β-Si₃N₄, Au substitutional on Si, total magnetic moment 1 μB for q = 0 and 0 μB for q = -1 / DFT-r2SCAN (remark: the spin is unsure) / mass-weighted displacement ΔQ between the charge states (0/-1) 1.86 amu^½ Å / largest displacement of an atom between the charge states (0/-1) 0.15 Å
bare copper(111), reaction Hf(NMe2)4 → Hf(NMe2)3* + NMe2* (Hf(NMe2)4 = tetrakis(dimethylamido)hafnium) at a full inhibitor layer of thiophene (bound by thiophene → C4H3S* + ½ H2; 4.7 per nm²), less one molecule per cell,, 1.48 nm² of surface per supercell / r2SCAN+rVV10 (remark: a surface atom is drawn up, over an unknown barrier; an unconfirmed saddle; the inhibitors move aside, over an unknown barrier) / Bader charge of the reacting Cu atom at the transition state 0.47 e / Bader charge of the reacting Hf atom at the transition state 2.36 e / Bader charge of the reacting N atom at the transition state -1.17 e
CH₃N(ads) → CH₂N(ads) + H(ads) on NiAl(110) with mixed Al/Ni termination / r2SCAN+rVV10//rev-vdW-DF2 (remark: the same calculation in rev-vdW-DF2 missed its lab check) / activation barrier from the adsorbed reactant 0.94 eV
ZnGaInO₄ [P2/m, no. 10], Zn vacancy, ordered cations, spin moment of 1 μB in the +1 charge state and 0 μB in the 0 charge state / HISS (remark: one charge is never the lowest (negative U); this method missed its lab check) / transition level above valence band (+1/0) 1.83 eV / transition level below conduction band (+1/0) 2.22 eV
native copper oxide modeled as Cu₂O(100) with 5.6 bridging OH nm⁻², MoCl5 adsorbed on a full inhibitor layer of butylphosphonic acid (bound by BuPO3H2 + OH* → PC4H10O3* + H2O; 5.6 per nm²), 1.43 nm² periodic slab, gas held at 10 Pa / transition-state theory on HSE06-D3(BJ)//r2SCAN+rVV10 (remark: not checked against measurements; its electronic state is in doubt; the adsorbed precursor is ionized, so this holds only at about one per cell; with estimated vibrations) / log10 of the equilibrium fractional coverage by the intact molecule, ignoring reactions (400 °C) -9.2
the reaction SiH2Br* → SiHBr* + H* on Mo(110) / optB88-vdW//rev-vdW-DF2 (remark: not checked against measurements) / reaction energy (each species adsorbed separately) -0.43 eV
isolated system of one neutral strontium atom and one neutral osmium atom, lowest potential curve found, separated-atom asymptote set to zero / scalar-relativistic PBE0 (remark: not checked against measurements) / interaction energy (0.35 Å apart) 9769.3 eV / interaction energy (0.4 Å apart) 6718.3 eV / interaction energy (0.45 Å apart) 4726.5 eV / interaction energy (0.5 Å apart) 3348.8 eV / interaction energy (0.6 Å apart) 1768.6 eV / interaction energy (0.7 Å apart) 1013.0 eV
gaseous RhCl3, name: rhodium trichloride / PBE0-D3(BJ)//ωB97X-D3(BJ) (remark: not checked against measurements; a ground state's spin is unsure; not a one-electron transition, so may not be a spectrum's first strong band) / anion vertical detachment energy 4.58 eV
As₂Se₃ [C2/m, no. 12], Ru substitutional on As, 4i lattice site, nearest-neighbour shell of 6 Se atoms, mean separation 2.68 Å / DD-RSH-CAM (remark: this charge state isn't settled) / distance from the Ru atom to its nearest neighbour, Se (charge +2) 2.43 Å / displacement of the Ru atom from the lattice site (charge +2) 0.11 Å / distance from the Ru atom to its nearest neighbour, Se (charge +1) 2.48 Å / displacement of the Ru atom from the lattice site (charge +1) 0.16 Å / distance from the Ru atom to its nearest neighbour, Se (charge 0) 2.50 Å / displacement of the Ru atom from the lattice site (charge 0) 0.19 Å
SnRhHf [P6̄2m, no. 189], crystal structure from r2SCAN / HSE06 + Boltzmann transport with a constant mean free path (remark: the same calculation in r2SCAN missed its lab check; so anisotropic that a polycrystal's value can lie far from the mean; numerically unsure, as it hardly conducts in one direction) / apparent carrier density from the size of the mean Hall coefficient at 295 K 0.160 ×10²² cm⁻³
NiNbB₂ [Pnma, no. 62], r²SCAN geometry, b < a < c setting / r2SCAN + spin-orbit coupling + Boltzmann transport with a constant mean free path (remark: the same calculation in r2SCAN missed its lab check; so anisotropic that a polycrystal's value can lie far from the mean) / apparent carrier density from the size of the mean Hall coefficient at 295 K 4.12 ×10²² cm⁻³ / Hall mobility at 295 K per nm of mean free path 0.669 cm²/(V s)
Ir [Fm-3m], in tension along [100], other stresses relaxed / RPBE (remark: past the first instability in r2SCAN) / true tensile stress (at 12.5% tensile strain) 39.2 GPa / true tensile stress (at 15% tensile strain) 42.1 GPa / true tensile stress (at 17.5% tensile strain) 43.9 GPa / true tensile stress (at 20% tensile strain) 44.9 GPa / true tensile stress (at 22.5% tensile strain) 45.2 GPa / true tensile stress (at 25% tensile strain) 45.2 GPa
HNEt2 adsorbed on Si(100)-(2×1), with one H on each dimer atom, coverage 0.85 per nm², intact / r2SCAN+rVV10 / net Bader charge on the adsorbate 0.00 e / vacuum level shift on adsorption 0.12 eV
polar Pca2₁ HfO₂ containing Sr on 3.12% of cation sites together with compensating O-site vacancies on 1.56% of O sites, ε_biax = +3%, (001) film, one Hf₃₁SrO₆₃ SQS, monodomain, axes: 1 long, 3 along P (P = 0 in fluorite) / DFT (LDA) (remark: not checked against measurements) / piezoelectric constant e33 -2.41 C/m² / piezoelectric constant e31 -3.26 C/m² / piezoelectric constant e32 -2.14 C/m² / piezoelectric constant e15 -0.68 C/m² / piezoelectric constant e24 0.34 C/m²
H-covered Si(001)-(2×1) with rebonded SB step edges, apart from the reacting sites, reaction PH3(g) → PH2* + H* (dissociative adsorption; PH2 goes to the Si atom and H to the Ge atom) at two neighbouring rebonded atoms at a step's foot (bare Si and bare Ge), slab model with a 4.73 nm² lateral cell / transition-state theory on HSE06-D3(BJ)//r2SCAN+rVV10 (remark: r2SCAN+rVV10 missed its lab check on barriers) / log10 of the rate constant of crossing the barrier in s⁻¹ (from the adsorbed state, 400 °C) 11.3 / log10 of the rate constant of crossing the barrier in s⁻¹ (from the adsorbed state, 600 °C) 11.5 / log10 of the rate constant of crossing the barrier in s⁻¹ (from the adsorbed state, 800 °C) 11.7 / log10 of the rate constant of crossing the barrier in s⁻¹ (from the adsorbed state, 1000 °C) 11.8
hydroxylated monoclinic HfO₂(1̄11) (2.3 terminal OH and 2.3 bridging OH per nm²) with adsorbed BCl₃, molecular adsorbate, areal density 0.76 nm⁻² / r2SCAN+rVV10 (remark: a bond of the surface opens) / net Bader charge on the adsorbate 0.04 e / vacuum level shift on adsorption 0.44 eV